## hexagonal RuNbC (P6̄2m)
PET-MAD-S 1.6 (machine-learned potential) results
E_f: -0.1 eV/atom

## cubic HfC (Fm3̄m), lattice fixed to that of TiC
r2SCAN results
density of states within about 0.2 eV of the Fermi energy: 0.112 states/eV per atom

## Cd2HgF6 (C2/c)
PBE results
remark: doubtful: it includes the strain energy of another functional's geometry
energy difference ΔE with respect to the Immm ordered configuration: -0.082 meV atom⁻¹

## rhombohedral RuZrN₂ (R3̄m), (0001) in-plane biaxial strain of +1%
PBE results
V/N: 11 Å³ per atom

## trigonal V₂CN (P3̄m1), under uniaxial strain of -1% in the [0001] direction
PBEsol results
net spin moment: 0.1 Bohr magnetons per atom

## tetragonal AlPO₄ (I4̄)
PBEsol results
calculated E_g (direct): 5.840 eV

## trigonal Hf₃CN₂ (P3̄m1), under uniaxial strain of -1% in the [0001] direction
PET-OMat-S (machine-learned potential) results
E_strain: 1.331 meV atom⁻¹
uniaxial tensile stress (negative in compression): -3.534 GPa

## Ni2Co3Al5 (P-6m2)
PBE results
ρ_calc: 5.355 g/cc
average nearest-neighbor distance: 2.532 Å
unit-cell edge length a: 2.686 Å
lattice constant c: 21.29 Å
⟨d⟩ from the Ni site to its 12 NNs: 2.580 Å

## monoclinic SnSi₂O₆ (C2), (100) in-plane biaxial strain of -2.4%
PBEsol results
V/N: 14 Å³ per atom

## Mg2ZrGeO6 (R3)
GW (G0W0@PBEsol) results
calculated electronic band gap: 5.8 eV

## orthorhombic Al₄MoTi (Amm2)
MACE-MPA-0 (machine-learned potential) results
V/N: 15 Å³ per atom

## rhombohedral Ge₅Si₃ (R3m), (0001) in-plane biaxial strain of +1.5%
LDA results
perpendicular strain ε_⊥ along the (0001) normal: -0.585 %

## PbGe2SiO8 (P2)
SevenNet-l3i5 (machine-learned potential) results
remark: without LO-TO splitting
top zone-centre optical mode: 776 cm^-1

## H2NiO2 (P-3m1)
r2SCAN results
net spin moment: 0.4 Bohr magnetons per atom

## tetragonal Sn₂AuCu₂In (I4mm)
PBEsol results
ρ_calc: 9.808 g/cc
average nearest-neighbor distance: 2.710 Å
unit-cell edge length a: 4.277 Å
lattice constant c: 12.52 Å
⟨d⟩ from the In site to its 10 NNs: 2.898 Å

## orthorhombic ZrHfO₄ (Cmmm), +4.5% shear, axes [100] and [010]
SevenNet-l3i5+D3(BJ) (machine-learned potential) results
min. optical phonon freq. at Γ (imag. as negative): 109.3 cm^-1

## monoclinic Zn₂MgO₃ (C2/m), under uniaxial strain of +0.8% in the [100] direction
LDA results
directionally averaged hole effective mass (harmonic mean): 1.197 m_0
E_strain: 0.443 meV atom⁻¹
uniaxial tensile stress (negative in compression): 1.868 GPa

## GaAlAs2 (P3m1), +3% biaxial strain in the (0001) plane
PBEsol results
unit-cell edge length a: 4.131 Å
lattice constant c: 19.56 Å
ρ_calc: 4.250 g/cc
average nearest-neighbor distance: 2.479 Å
d_min(As–first shell): 2.475 Å
largest As–ligand distance in the first coordination shell: 2.513 Å

## 1T-NbTe₂ (P3̄m1)
PBE+D3(BJ) results
density of states within about 0.2 eV of the Fermi energy: 0.669 states/eV per atom
mean Fermi speed: 4.498 10⁵ m/s
Hill shear modulus: 34.68 GPa
E_Hill: 83.90 GPa
elastic stiffness coefficient c11: 123.5 GPa
elastic stiffness coefficient c12: 26.41 GPa

## tetragonal NbTiO₄ (I4̄m2), (001) in-plane biaxial strain of -1.2%
MACE-MPA-0 (machine-learned potential) results
V/N: 12 Å³ per atom

## trigonal AlGaInAs₃ (P3m1)
PBEsol results
E_f: -0.3 eV/atom

## trigonal Ge₂Ga₂Te₅ (P3̄m1), lattice fixed to that of Ge₂Sb₂Te₅
PBEsol results
remark: doubtful
density of states within about 0.2 eV of the Fermi energy: 0.411 states/eV per atom

## orthorhombic K₄Cl₃Br (Pmmm)
MACE-MPA-0 (machine-learned potential) results
E_f: -1.9 eV/atom

## tetragonal Zr₃HfS₈ (P4̄m2)
vdW-DF results
E_f: -1.6 eV/atom